Compound, System, Theory, Remark, Gallium 2p core-level binding energy minus its mean value in the film without defects [eV]
amorphous InGaZnO4 with a low mass density of 4.75 g cm⁻³, "Ga atom (with a share of the trapped electrons; neighbours O at 1.83, 1.88 and 1.93 Å; nearest metal Ga at 2.42 Å; 2.96 Å from the defect) at interstitial H (charge -1; as a hydroxyl; nearest metals Ga at 2.4 Å, Zn at 2.6 Å, In at 2.6 Å, Ga at 3.0 Å and Ga at 3.1 Å)", LAK ΔSCF on r²SCAN geometries, "not checked against measurements; a learned potential made the glass; metals trap two of the electrons, and in HSE06 such forms are almost never as stable as charge +1; includes a lasting rearrangement of the glass; without the cell's charged background, about 0.2 eV higher per unit of positive charge", -0.55